## NaHgOsO4 (Cmcm)
r2SCAN+rVV10 results
valence-band separation Ev1 − Ev2 within the VBM spin channel: 0.00 eV

## SrAt2 (P-3m1, trigonal)
r2SCAN+rVV10 shifted to the HSE06 gap results
direct-transition absorption onset at α = 1 × 10⁴ cm⁻¹: 3.90 eV
calculated absorption edge offset above Eg: 0.18 eV
direct-transition absorption onset at α = 10 × 10⁴ cm⁻¹: 4.77 eV
direct contribution to the absorption coefficient at 589 nm: 0.00 per μm
ideal solar conversion efficiency of a 0.5 micron thick PV cell without phonon-assisted absorption: 0.2 %

## ScCuZn3 (P21/m)
DFT (r2SCAN) results
average Bader volume of Sc: 11.8 Å³
average Bader volume of Cu: 15.1 Å³
average Bader volume of Zn: 16.4 Å³

## PbTi(PO4)2 (C2/c, monoclinic)
hybrid DFT (HSE06) results
calculated minimum vertical gap between the valence and conduction bands: 4.25 eV
calculated Eg^SOC: 4.22 eV
calculated SOC-corrected minimum direct gap: 4.23 eV

## Rb2AgNbSe4 (Fddd, orthorhombic)
r2SCAN+rVV10 results
dNN(Nb–Se): 2.42 Å
dNN(Ag–Se): 2.63 Å
dNN(Rb–Se): 3.51 Å

## C24H38Cu4I6N4O4 (P-1, triclinic)
r2SCAN+rVV10 results
average Bader volume of N: 10.9 Å³
average Bader volume of H: 6.0 Å³
average Bader volume of Cu: 15.3 Å³
average Bader volume of C: 9.0 Å³
average Bader volume of O: 14.4 Å³
average Bader volume of I: 47.6 Å³

## Sc6As2PTe3 (C2/m)
DFT (r2SCAN) results
Fermi-level density of states: 0.42 per eV per atom

## Nb2VSb (P42/mmc, tetragonal)
DFT (r2SCAN) results
ρλ along the worst axis: 37.9 ×10⁻¹⁶ Ω m²